DFT results

According to PBEsol, the (010) surface of TlVO3 (Pbcm) (16.4 Å film) has a surface energy of 0.23 J/m². At the WC level, a neutral Agᵢ center in rock salt silver chloride (32-site supercell, μ_Ag at the Ag-rich limit) (remark: doubtful: it includes the strain energy of another functional's geometry) shows a formation energy of 1.50 eV. According to PBEsol, the (0001) surface of Li2AgP (P63/mmc) (15.2 Å film) has a mean distance to the nearest neighbour of 2.498 Å, a distance between the film's outermost nuclei of 13.78 Å and a shortest distance between two atoms of 2.472 Å. At the PBE+D3(BJ) level, ordered W₀.₅Mo₀.₅S₂ (P6̄m2) shows a lattice constant a of 3.152 Å and a lattice constant c of 12.10 Å. At the PBE level, As2 Br1 Cl1 Hf4 O4 (P1) shows a calculated band gap of 1.15 eV. At the MACE-MPA-0 (machine-learned potential) level, perovskite calcium hafnium sulfide shows a volume of 21.7 Å³ per atom. According to r²SCAN, an Ag_Ru center in CsCl-type ruthenium aluminide (sublattice concentration 1/16) has a lattice constant a of 2.991 Å, a mean distance from the doped site to its 8 nearest neighbours of 2.682 Å and a change in volume per atom of 0.821 %. According to PBE, tantalum hemicarbide (Fd3̄m) has a lattice constant a of 8.763 Å, a density of 14.76 g/cm³, a mean distance to the nearest neighbour of 2.186 Å and a shortest distance between two atoms of 2.186 Å. Experiment gives Ta2C (P-3m1) a density of 15.1 g/cm³ (298 K). According to PBEsol, Li1 P1 Se1 Te3 Zn1 (P1) (remark: doubtful: the cells may differ in a second way, such as a distortion that only some of them made, so their differences needn't come from the stated change) has a volume of 28.3 Å³ per atom. At the PBEsol level, O4 Ta1 Ti1 (I4̄m2) shows a calculated band gap of 0.00 eV. According to MACE-MPA-0 (machine-learned potential), Al2 Pb1 Si4 Sn1 Y4 (P1̄) has a bulk modulus of 70 GPa. According to HSEsol, a slab cut parallel to the (112̄0) plane of bismuth (ca. 12 Å thick, outermost bismuth exchanged for antimony) (remark: doubtful: the gap is so narrow that the bands may be crossed or inverted) has a calculated band gap of 0.02 eV.